CrCoTe₂Br₂ in P1̄ by r2SCAN+rVV10 (remark: doubtful: it includes the strain energy of another functional's geometry) -> formation enthalpy -0.6 eV/atom
ordered In₀.₇₅Ga₀.₂₅As₀.₇₅Sb₀.₂₅ in Pmm2, point defect Ge_As (next to 2 Ga and 2 In), 1 of 12 replaced by r²SCAN -> length of lattice vector a 4.300 Å, cell length b 8.653 Å, lattice constant c 6.117 Å, average bond length at the dopant site (4 nearest neighbors) 2.540 Å, per-atom volume change ΔV/V_0 -0.177 %
NbCoGe in F4̄3m, (110) facet, 18.0 Å thick film by r²SCAN (remark: doubtful: the gap is so narrow that the bands may be crossed or inverted) -> computed band-gap energy 0.1 eV
Cd₅HgSe₆ in P31m, point defect Zn_Cd (site 2 of 2), 1 of 15 replaced by LDA (remark: doubtful: it includes the strain energy of another functional's geometry) -> substitution energy 0.0 eV
ordered Ta₀.₅Nb₂.₅Cd₂ in Cmmm by PBEsol -> volume 19 Å³ per atom
BaMg₂AgIn in I4mm, neutral point defect V_In, periodic cell with 45 atoms by LDA -> density of states N(E) averaged over approximately E_F ± 0.4 eV 0.664 states/eV per atom
HfFePtAl in F4̄3m, (110) facet, 4.4 Å thick film by mBEEF -> work function Φ 4.4 eV
Fe₅Rh₃ in Im3̄m by PBEsol -> density of states N(E) averaged over approximately E_F ± 0.4 eV 0.847 states/eV per atom, spin polarization ratio near the Fermi energy -48.14 %, largest on-site spin moment 3.013 μ_B, magnetocrystalline anisotropy energy (positive for an easy axis) 0.000 meV atom⁻¹, magneto-crystalline anisotropy energy (MAE) per volume (positive values favour an easy axis) 0.000 MJ/m³, orbital magnetic moment of the most magnetic element 0.064 μ_B
PbSn₅Te₆ in C2/m by HSE06 (remark: doubtful) -> hole conductivity effective mass (directional harmonic mean) 0.052 mₑ
NdRhSi₃ in I4mm by HSE06 -> computed band-gap energy 0.0 eV
Mn₂NiO₈ in P3̄, sheet, 3L by LDA -> electron affinity 7.4 eV
TiMoCu in P4/nmm, neutral point defect Cu_Ti, 24-atom simulation cell, with respect to the elemental phases by HSE06 (remark: doubtful: it includes the strain energy of another functional's geometry) -> energy of formation 1.5 eV
Si₈GeCSn₆ in Cm by PET-MAD-S 1.6 (machine-learned potential) -> speed of sound (longitudinal, polycrystalline) 5.170 km s⁻¹, aggregate shear-wave velocity V_S 2.920 km s⁻¹, Debye temperature from elastic constants 335.1 K
K2Ca2PAs in P4mm, neutral Ca vacancy, 24-atom cell, from the pure elements by r2SCAN+D3(BJ)-ATM (remark: doubtful: it includes the strain energy of another functional's geometry) -> energy of formation 4.5 eV
ordered Al₀.₅In₀.₂₅Ga₀.₂₅Te₀.₂₅Se₀.₇₅ in Pm by PET-MAD-S 1.6+D3(BJ) (machine-learned potential) -> formation enthalpy -0.6 eV/atom
Nb₂TiVO₈ in Cmmm, (010) facet, 10.0 Å thick film by r²SCAN (remark: doubtful: the cells may differ in a second way, such as a distortion that only some of them made, so their differences needn't come from the stated change) -> work function Φ 4.8 eV